DFT results

Crystal, Symmetry, System, Theory, Remark, Result
intermetallic Ta2Co, "I4/mcm, No. 140", ε_biax = -1% in the (110) plane, r²SCAN, "doubtful: the average over energy may be far from the value at the Fermi level itself, and can even change the other way", electronic density of states near the Fermi level (within about 0.2 eV) 0.815 states/eV per atom
intermetallic AuSn2, "R-3m, No. 166", under +0.75% shear between [11-20] and [0001], rSCAN, -, electronic density of states near the Fermi level (within about 0.2 eV) 0.480 states/eV per atom; avg. Fermi velocity vF 9.854 10⁵ m/s